According to r²SCAN, Au impurity in TaSi2 (space group P6_222) (Δμ_i ≤ 0 and vacancy E_f ≥ 0 as the only bounds on the rich limits, no limits from other compounds) (remark: this method missed its lab check) has an equilibrium activation energy Q for diffusion via Si vacancies in the Ta-rich limit, measured from its lowest-energy site of 2.15 eV and a Si-rich equilibrium activation enthalpy of diffusion via V_Si, with its most stable site as the zero of energy of 2.84 eV.